Calculations on Hf-doped SiO₂ of OFF topology with 2 Ge atoms with PBE-D3 yield a binding energy of CH3CN of 96.4 kJ/mol, a calculated density of 1.84 g/cm3 and a pore limiting diameter of 6.0 Å.